Computed values

[PW91] SiO2 (space group C2/c), [001] axis strained uniaxially by +0.8%: conduction-band effective mass = 0.55 m₀; vs observed: SiO2 (amorphous): electron mass = 0.5 m_e (film, tunnelling effective mass, thermally grown thin oxide, Fowler-Nordheim tunnelling)
[rev-vdW-DF2] Sc2O2Se (space group I4/mmm), at p = 15 GPa: calculated lowest direct band-gap energy E_dir = 2.046 eV
[PET-OMAD-S (machine-learned potential)] In2PAs (space group F-43m): v_L (polycrystal) = 4.305 km/s, transverse sound velocity v_t of the polycrystalline aggregate = 2.328 km/s, Debye characteristic temperature from elastic data = 258.6 K
[DFT (PBEsol)] TaN (space group P63/mmc) (remark: without LO-TO splitting): highest Γ-point phonon frequency = 598 cm^-1
[HSE06 hybrid DFT] HfZr2SiO8 (space group C2/m): calculated VBM–CBM gap = 4.12 eV
[TPSS] NbW (space group R-3m): DOS near E_F (about ±0.2 eV) = 1.151 states/eV per atom
[SevenNet-l3i5 (machine-learned potential)] RuNiGe4 (space group R-3m): compression modulus = 130 GPa
[r²SCAN+rVV10] MoPtS3Se (space group Pm): DOS near E_F (about ±0.2 eV) = 0.495 states/eV per atom
[DFT (PBEsol)] SnSiO4 (space group C2), +1.5% strain along [010], no Poisson relaxation: conduction-band effective mass = 0.64 m₀
[GFN1-xTB (tight binding)] GeSi7 (space group R3m), -2.25% biaxial strain in the (0001) plane: average volume per atom = 21.6 Å3/atom
[PET-MAD-S 1.6 (machine-learned potential)] rock-salt ScBi, [111] axis strained uniaxially by +1% (remark: without LO-TO splitting): highest Γ-point phonon frequency = 181 cm^-1
[PET-MAD-S 1.6 (machine-learned potential)] GeSiN2O (space group Cm), [100] axis strained uniaxially by -0.5%: average volume per atom = 12.7 Å3/atom
[SevenNet-0 (machine-learned potential)] TaNbMoP3 (space group R3), under biaxial strain of -1.6% in the (10-10) plane: average volume per atom = 15.4 Å3/atom
[DFT (PBEsol)] NaCsGeCl6 (space group F-43m): conduction-band effective mass = 0.46 m₀
[PBE+U] Mg2Cr3FeO8 (space group C2/m): magnetic moment per atom = 0.14 μB per atom
[AM05] GaAlSb2 (space group Cm), under biaxial strain of +1% in the (001) plane: average volume per atom = 23.1 Å3/atom
[HSEsol] Rb2PbSnBr6 (space group P4/m), at p = 4 GPa: calculated VBM–CBM gap = 0.76 eV
[LAK] SiGe (space group P3m1), at 1 GPa: average volume per atom = 21.9 Å3/atom
[DFT (PBEsol)] LiInTe2 (space group P3m1), under biaxial strain of +0.75% in the (0001) plane (remark: without LO-TO splitting): highest Γ-point phonon frequency = 364 cm^-1
[PET-OMat-S+D3(BJ) (machine-learned potential)] In3GaTeSe3 (space group P3m1) (remark: without LO-TO splitting): highest Γ-point phonon frequency = 250 cm^-1
[DFT-LDA] MgMnSSe (space group Pmm2) (remark: not the ground state): E_form = -0.82 eV per atom
[DFT (PBEsol)] PtAg3 (space group Pm-3m), (001)-plane biaxial strain: +2.25%, cell clamped out of plane: lowest zone-centre optic mode frequency (negative when imaginary) = 101.6 cm^-1
[r2SCAN meta-GGA] Y2Sc2AlInP6 (space group P2/m): E_form = -1.14 eV per atom
[r2SCAN meta-GGA] Zr2WVO8 (space group Cmmm), -1.5% biaxial strain in the (001) plane: DOS near E_F (about ±0.4 eV) = 0.321 states/eV per atom, spin polarisation near the Fermi level = 72.35 %, highest spin moment of any atom = 1.889 Bohr magnetons, strain energy E_s = 6.066 meV atom⁻¹, half-trace of the in-plane stress tensor (compression negative) = -5.135 GPa